{"formula": "ruthenium metal (Ru)", "sg": "P6₃/mmc, hexagonal", "case": "interstitial nitrogen atom at an I₂-type stacking fault on (0001)", "xc": "r2SCAN meta-GGA", "remark": "not checked against measurements", "segregation energy for the most stable site in the planar fault, with negative values meaning binding [eV]": -1.793}